Simulation summary

Compound & Case & Method & Minimum Ir–Ir bond length [Å] & Largest bond length d(Ir–Ir) [Å] & Interatomic distance of the Ir-N bond (substrate to adsorbate) [Å] \\
\hline
pristine Ir(111) & surface Ir atom (bonded to 9 Ir, and to N of the adsorbate; 0.2 Å above the adsorbate-free surface's top heavy atom; one of 3 alike) beside intact adsorbed HfCp(NMe2)3, coverage = 0.98/nm2 & r²SCAN+rVV10 & 2.70 & 2.84 & 2.19 \\